Calculated properties

At the BEEF-vdW level, TiPtSSe3 [Pm] (-0.75% biaxial strain in the (100) plane) shows a ΔE vs. the undeformed cell of 1.098 meV per atom and a half-trace of the in-plane stress tensor (compression negative) of -0.960 GPa.

According to SOGGA11, ordered Ge0.5Si0.5C [R3m, rhombohedral] (uniaxially strained by +1% along [0001]) has a ΔE vs. the undeformed cell of 1.522 meV per atom and a uniaxial stress (+ tensile, − compressive) of 4.330 GPa.

At the DFT (LDA) level, lanthanum indium oxide [P63/mmc, hexagonal] (uniaxially strained by -2% along [11-20]) shows a ΔE vs. the undeformed cell of 2.796 meV per atom and a uniaxial stress (+ tensile, − compressive) of -2.874 GPa.

At the rigid-ion Morse (force field) level, ordered Mg0.5Zn0.5O [Pmn21, orthorhombic] ((001) plane strained biaxially by +0.8%) shows a ΔE vs. the undeformed cell of 0.295 meV per atom and a half-trace of the in-plane stress tensor (compression negative) of 0.470 GPa.

At the DFT (LDA) level, ordered Sn0.5Ge0.5S0.25Te0.75 [R3m, rhombohedral] (+3% (0001) biaxial strain, out-of-plane dimension fixed) shows a ΔE vs. the undeformed cell of 17.22 meV per atom and a half-trace of the in-plane stress tensor (compression negative) of 3.255 GPa.

According to PET-OMat-S (machine-learned potential), TaMoVCrC2 [P4mm, tetragonal] (uniaxially strained by +2% along [110]) has a ΔE vs. the undeformed cell of 6.814 meV per atom and a uniaxial stress (+ tensile, − compressive) of 9.105 GPa.

According to DFT-PBEsol, SiGe9 [I-4m2] (+1.6% uniaxial strain along [110]) has a ΔE vs. the undeformed cell of 1.736 meV per atom and a uniaxial stress (+ tensile, − compressive) of 1.561 GPa.

According to WC, β-cristobalite silicon(IV) oxide [I-42d, tetragonal] ((100) plane strained biaxially by +4.5%) has a ΔE vs. the undeformed cell of 19.23 meV per atom and a half-trace of the in-plane stress tensor (compression negative) of 4.629 GPa.

According to vdW-DF-C09, hexagonal gallium monosulfide (uniaxially strained by +1.5% along [0001]) has a ΔE vs. the undeformed cell of 0.493 meV per atom and a uniaxial stress (+ tensile, − compressive) of 0.458 GPa.

At the DFT-PBEsol level, CdInAsS [R3m, rhombohedral] (uniaxially strained by +1.5% along [0001]) shows a ΔE vs. the undeformed cell of 1.177 meV per atom and a uniaxial stress (+ tensile, − compressive) of 1.192 GPa.

According to MS1, SrZn2O3 [Immm, orthorhombic] ((001) plane strained biaxially by -1.5%) has a ΔE vs. the undeformed cell of 3.035 meV per atom and a half-trace of the in-plane stress tensor (compression negative) of -2.713 GPa.

According to DFT-r2SCAN, KTlTeSe4 [Cm] (+2.4% biaxial strain in the (001) plane) has a ΔE vs. the undeformed cell of 3.968 meV per atom and a half-trace of the in-plane stress tensor (compression negative) of 0.818 GPa.

At the SevenNet-0 (machine-learned potential) level, In2GaTe2Se [P-3m1, trigonal] ((11-20) plane strained biaxially by -1.5%) shows a ΔE vs. the undeformed cell of 2.318 meV per atom and a half-trace of the in-plane stress tensor (compression negative) of -0.885 GPa.

According to DFT-r2SCAN, InAl4N5 [R-3m] (-0.8% biaxial strain in the (0001) plane) has a ΔE vs. the undeformed cell of 2.589 meV per atom and a half-trace of the in-plane stress tensor (compression negative) of -5.480 GPa.

According to MACE-MPA-0 (machine-learned potential), LiZrSe2 [P-3m1] (+1.5% uniaxial strain along [0001], other dimensions held) has a ΔE vs. the undeformed cell of 1.451 meV per atom and a uniaxial stress (+ tensile, − compressive) of 1.484 GPa.

According to DFT-r2SCAN, Al6P3AsSb2 [P3m1, trigonal] (+1% strain along the [0001] axis, no transverse cell relaxation) has a ΔE vs. the undeformed cell of 1.164 meV per atom and a uniaxial stress (+ tensile, − compressive) of 1.566 GPa.